First-principles data

HSE06 gives a slab cut parallel to the (100) plane of AuCuRb2Te2 (around 8 Å in thickness, indices relative to the ordered structure's axes) a freestanding-film absorptance A(193 nm) of 12.59 %.